{"formula": "BaSiN2(010)", "sg": "Cmce", "case": "top layer Ba, then 2 N", "xc": "r2SCAN", "remark": "The ionisation energy lies outside the usual range, so it may be wrong", "outer atoms move out from slab middle (Ba) [Å]": -0.07}
{"formula": "tellurite (tellurium(IV) oxide)", "case": "(100) surface plane, top layer half a plane of Te, then half a plane of O, half a plane of O, half a plane of O, half a plane of O, half a plane of Te and Te", "xc": "r2SCAN+rVV10", "outer atoms move out from slab middle (Te) [Å]": -0.46}
{"formula": "Ti3VC4(201)", "sg": "Cmmm", "case": "top layer Ti3VC4, then Ti3VC4", "xc": "r2SCAN", "outer atoms move out from slab middle (C) [Å]": 0.02, "outer atoms move out from slab middle (Ti) [Å]": -0.08, "outer atoms move out from slab middle (V) [Å]": -0.19}
{"formula": "C8H8NO9Pr(1-10)", "sg": "P-1", "case": "top layer half a plane of H, then C, H, HO, 2 H, CO, C and CHO3", "xc": "r2SCAN+rVV10", "outer atoms move out from slab middle (H) [Å]": -0.43}